Computed values

CsCl-type PtSc, r²SCAN geometry / HSE06 + Boltzmann transport with a constant mean free path (remark: not checked against measurements; the lattice has imaginary phonons at 295 K in one or more functionals) / transverse orbital magnetoresistance ratio averaged over three axes for field times mean free path of 100 T nm: 0.78 % / transverse orbital magnetoresistance ratio averaged over three axes for field times mean free path of 1000 T nm: 17 % / longitudinal orbital MR (three-axis average, field × mean free path = 100 T nm): 0.33 % / longitudinal orbital MR (three-axis average, field × mean free path = 1000 T nm): 7.4 %
D022 Pd3Nb [I4/mmm], r²SCAN geometry / r2SCAN + Boltzmann transport with a constant mean free path (remark: not checked against measurements) / transverse orbital magnetoresistance ratio averaged over three axes for field times mean free path of 100 T nm: 0.40 % / transverse orbital magnetoresistance ratio averaged over three axes for field times mean free path of 1000 T nm: 23 % / longitudinal orbital MR (three-axis average, field × mean free path = 100 T nm): 0.19 % / longitudinal orbital MR (three-axis average, field × mean free path = 1000 T nm): 12 %
beta1-InMg3, r²SCAN geometry / LAK + Boltzmann transport with a constant mean free path (remark: not checked against measurements) / transverse orbital magnetoresistance ratio averaged over three axes for field times mean free path of 100 T nm: 7.5 % / transverse orbital magnetoresistance ratio averaged over three axes for field times mean free path of 1000 T nm: 110 % / longitudinal orbital MR (three-axis average, field × mean free path = 100 T nm): 4.3 % / longitudinal orbital MR (three-axis average, field × mean free path = 1000 T nm): 50 %
cubic PtBaSi [P213], r²SCAN geometry / LAK + Boltzmann transport with a constant mean free path (remark: not checked against measurements) / transverse orbital magnetoresistance ratio averaged over three axes for field times mean free path of 100 T nm: 0.87 % / transverse orbital magnetoresistance ratio averaged over three axes for field times mean free path of 1000 T nm: 46 % / longitudinal orbital MR (three-axis average, field × mean free path = 100 T nm): 0.42 % / longitudinal orbital MR (three-axis average, field × mean free path = 1000 T nm): 15 %
tetragonal Cu2KSe2 [I4/mmm], r²SCAN geometry / r2SCAN + Boltzmann transport with a constant mean free path (remark: not checked against measurements) / transverse orbital magnetoresistance ratio averaged over three axes for field times mean free path of 100 T nm: 1.0 % / transverse orbital magnetoresistance ratio averaged over three axes for field times mean free path of 1000 T nm: 40 % / longitudinal orbital MR (three-axis average, field × mean free path = 100 T nm): 0.28 % / longitudinal orbital MR (three-axis average, field × mean free path = 1000 T nm): 4.4 %
θ-Ni2Si [P63/mmc], r2SCAN structure / HSE06 + Boltzmann transport with a constant mean free path (remark: not checked against measurements; the lattice has imaginary phonons at 295 K in one or more functionals) / transverse orbital magnetoresistance ratio averaged over three axes for field times mean free path of 100 T nm: 0.86 % / transverse orbital magnetoresistance ratio averaged over three axes for field times mean free path of 1000 T nm: 18 % / longitudinal orbital MR (three-axis average, field × mean free path = 100 T nm): 0.39 % / longitudinal orbital MR (three-axis average, field × mean free path = 1000 T nm): 8.1 %
tetragonal GaHf2Sb3 [P-4m2], r²SCAN geometry / r2SCAN + SOC + Boltzmann transport with a constant mean free path (remark: not checked against measurements) / transverse orbital magnetoresistance ratio averaged over three axes for field times mean free path of 100 T nm: 1.1 % / transverse orbital magnetoresistance ratio averaged over three axes for field times mean free path of 1000 T nm: 47 % / longitudinal orbital MR (three-axis average, field × mean free path = 100 T nm): 0.35 % / longitudinal orbital MR (three-axis average, field × mean free path = 1000 T nm): 12 %
orthorhombic Sn2La [Cmmm], r2SCAN cell and atomic positions, with b > c > a / r2SCAN + Boltzmann transport with a constant mean free path (remark: not checked against measurements) / transverse orbital magnetoresistance ratio averaged over three axes for field times mean free path of 100 T nm: 2.8 % / transverse orbital magnetoresistance ratio averaged over three axes for field times mean free path of 1000 T nm: 54 % / longitudinal orbital MR (three-axis average, field × mean free path = 100 T nm): 1.3 % / longitudinal orbital MR (three-axis average, field × mean free path = 1000 T nm): 17 %